Computed values

With GGA-PBEsol, we obtain for Ba3Si2GeO9 [R-3m] a compression modulus of 138 GPa.
With rVV10, we obtain for monoclinic Mo2 Re2 S5 Te3 [Pm] a density of electronic states g(E) within roughly 0.4 eV on either side of the Fermi level of 0.447 states/eV per atom.
Calculations on the (101) tetragonal Ir4 Nb5 Pd1 surface [P4/mmm] (5.6 Å thick) with PET-OMAD-S (machine-learned potential) yield a surface energy of 2.80 J/m².
With r2SCAN meta-GGA, we obtain for trigonal In1 Te4 Tl7 [P3m1] a volume of 35.7 Å^3/atom.
With GGA-PBEsol, we obtain for a copper atom occupying a mercury lattice site (Cu_Hg) in orthorhombic Ag2 Hg1 S4 Si1 [Pmn21] (substitution level 1/4) a ΔE_sub of 0.26 eV.
Calculations on the (001) ReO3-type CaZrF6 surface (8.5 Å thick) with HISS yield an ionisation energy of 12.24 eV.
Calculations on orthorhombic Co1 Ni2 Pt3 [Cmmm] with WC yield a magnetization M of 0.71 Bohr magnetons per atom.
With HSE06 hybrid DFT, we obtain for hexagonal Ca6 Fe1 N5 [P63/mcm] a max. atomic spin moment ms of 2.601 Bohr magnetons.
Calculations on a gallium atom occupying a boron lattice site (Ga_B) in tetragonal B2 Nb2 Ru1 [P4/mnc] (substitution level 1/16) with r2SCAN meta-GGA yield a ΔE_sub of 1.95 eV.
With HSE06 hybrid DFT, we obtain for the (11-20) trigonal Co4 Ir1 Pt1 surface [P-3m1] (7.8 Å thick) a density of electronic states g(E) within roughly 0.2 eV on either side of the Fermi level of 0.225 states/eV per atom, a spin polarization P close to the Fermi level of -2.06 % and a max. atomic spin moment ms of 2.307 Bohr magnetons.
With rVV10, we obtain for a two-dimensional crystal of rhombohedral Hf1 S3 Se3 Zr2 [R3] (3 layers thick) an electron effective mass of 0.47 m_e.
With HSE06 hybrid DFT, we obtain for a (100)-oriented film of Ag1 Mg1 Sr1 (about 8 Å thick, orientation given in the ordered crystal's axes, with gold in place of the outermost silver) a vacuum work function of 3.43 eV.